At the PBEsol level, a single In adatom at a square-microfacet (A-type) step on the Ag(111) surface (remark: the same calculation in r2SCAN+rVV10 missed its lab check on metal adatoms) shows an adsorption energy at the step foot, relative to the free atom (negative = bound) of -3.170 eV. At the RPBE level, Al adatom at a close-packed Rh(100) step (remark: the same calculation in r2SCAN+rVV10 missed its lab check on metal adatoms) shows an adsorption energy at the step foot, relative to the free atom (negative = bound) of -5.046 eV.